| crystal | system | functional | remark | Bader charge of Co (ground state) [e] | Bader charge of Co (with the core hole, counting its charge) [e] |
|---|---|---|---|---|---|
| bare CoSi2(111), ending in a Si-Co-Si trilayer | surface Co atom (bonded to 7 Si, and to Mo of the adsorbate; 0.6 Å below the adsorbate-free surface's top heavy atom) beside reacted Mo(CO)6 (split into C5MoO5 (on Co and Si) and CO (on Co)), coverage 0.91 per nm² | r2SCAN on r2SCAN+rVV10 geometries | other products may be lower | -1.24 | -0.91 |